Task: estimate the r2SCAN on HSE06 geometries result for aluminum at an interstitial site in diamond cubic elemental silicon (charge +2, spin 1/2, about Td symmetry, nucleus: Al with 10 Si at 2.48 to 2.77 Å, part of the defect and with the most spin) (remark: the isotropic part lacks core polarization).
Answer: ²⁷Al isotropic hyperfine coupling constant 1260 MHz and ²⁷Al anisotropic hyperfine constant b (A∥ = a + 2b) 0.00 MHz

Q: What does ωB97X-D3(BJ) give for gaseous MgF(OH)⁻ (doublet, anion of: fluoro(hydroxo)magnesium)?
A: The vibrational zero-point energy is 0.374 eV.

Q: What does transition-state theory on rev-vdW-DF2//r2SCAN+rVV10 give for the reaction O-H* + MoCl5 → O-MoCl4* + HCl at a full inhibitor layer of (dimethylamino)trimethylsilane (bound by SiMe3(NMe2) + H* → SiC3H9* + C2H7N; 3.0 per nm²) on hydroxylated monoclinic ZrO2 (-111) surface with a bridging OH density of 4.5 nm⁻² (1.33 nm² cell, gas at 10 Pa) (remark: not checked against measurements; from a constrained structure, not a true saddle; with estimated vibrations)?
A: The log10 of the rate constant from the adsorbed state in s⁻¹ at 400 °C is -6.8.

Q: What does harmonic transition-state theory on RPBE//rev-vdW-DF2 give for the reaction Mo(CH3C(CH2)(CH3)N)((CH3)3CN)* → Mo((CH3)3CN)* + CH3C(CH2)(CH3)N* on Si-terminated tetragonal MoSi2(112) (remark: a much lower path may exist; no saddle, and the path may rise further)?
A: The log10(k_f/s⁻¹) at 200 °C is -2.3, the log10(k_f/s⁻¹) at 300 °C is 0.3 and the log10(k_f/s⁻¹) at 400 °C is 2.1.

Q: What does r²SCAN give for strontium-doped HfO2, antipolar orthorhombic phase (Pbca), 3.12% of cation sites doped, 1.56% of oxygen sites vacant as compensation (clamped to the polar phase's (111) plane at +1% biaxial strain, in its own lowest orientation, one quasi-random Hf31SrO63 cell) (remark: not checked against measurements)?
A: The shortest cell edge in the pseudocubic setting is 5.051 Å, the intermediate edge length of the pseudocubic cell is 5.105 Å and the longest edge of the pseudocubic cell is 5.273 Å.

Task: estimate the PBEsol on HSE06 geometries result for interstitial H in HfO2 [Pca21] (charge 0, spin 1/2, about C1 symmetry, nucleus: Hf with 7 O at 2.08 to 2.25 Å and 1 H at 2.54 Å, 2.54 Å from the atom with the most spin) (remark: this charge is never the stable one; the electron may be partly the host's own).
Answer: site spin magnetisation (Voronoi-cell integration) 0.166 electrons

Q: What does DFT-LDA give for the non-polar Pbcn phase of HfO2 with 3.12% of the cations replaced by Sn (stress-free, one quasi-random Hf31SnO64 cell) (remark: not checked against measurements)?
A: The shortest cell edge in the pseudocubic setting is 4.880 Å, the intermediate edge length of the pseudocubic cell is 5.148 Å and the longest edge of the pseudocubic cell is 5.646 Å.

Q: What does ωB97M-V/SMD//B3LYP-D4 with 12 explicit outer waters and a learned potential's vibrations give for the aqueous conversion of [Sn(H2O)5]²⁺ (square pyramidal, singlet) to [Sn(H2O)6]²⁺ (pentagonal pyramidal, singlet) (balanced by liquid water) (remark: not checked against measurements; unsure by about 10 kJ/mol)?
A: The change in standard Gibbs free energy at 25 °C is 4.0 kJ/mol.

Q: What does HISS give for a Si vacancy near the HfO2/Si(001) interface (3.1 Å into the Si from interface 1, the upper (001) face of Si against HfO2, at a site bonded to 4 Si, Fermi level at the VBM of Si, against Si) (remark: one site in one model; includes a wider rearrangement of the stack; the carrier is trapped on other atoms nearby; not checked against measurements)?
A: The formation energy of the +1 charge state is 2.67 eV.

Task: estimate the DFT-LDA result for an α-In2Se3-type monolayer of In2S3 at the transition state of uniform reversal with its dipole opposite to the polar form's (the polar form is taken with its fourfold metal below and sixfold above, in an applied vertical field D/ε0, positive upward, atoms held fixed) (remark: not checked against measurements).
Answer: E_rel w.r.t. the polar form at an E-field of -2 V/nm 31.55 meV per 5-atom cell, E_rel w.r.t. the polar form at an E-field of -1 V/nm 29.35 meV per 5-atom cell, E_rel w.r.t. the polar form at an E-field of -0.4 V/nm 28.06 meV per 5-atom cell, E_rel w.r.t. the polar form at an E-field of 0 V/nm 27.21 meV per 5-atom cell, E_rel w.r.t. the polar form at an E-field of 0.4 V/nm 26.38 meV per 5-atom cell and E_rel w.r.t. the polar form at an E-field of 1 V/nm 25.15 meV per 5-atom cell

Task: estimate the GGA-PBEsol result for indium-doped ZrO2 in the polar Pca2_1 phase, In on 12.5% of cation sites with compensating V_O on 3.12% of O sites (stress-free, one quasi-random Zr28In4O62 cell) (remark: not checked against measurements).
Answer: a lattice parameter 5.257 Å, lattice constant b 5.072 Å and lattice constant c 5.098 Å

Task: estimate the B2GP-PLYP-D3(BJ)//ωB97X-D3(BJ) result for the gas-phase dissociative ionization e⁻ + SiF(NMe2)2 → Si(NMe2)2 + F⁺ + 2 e⁻ (remark: not checked against measurements).
Answer: thermochemical threshold at 0 K 22.04 eV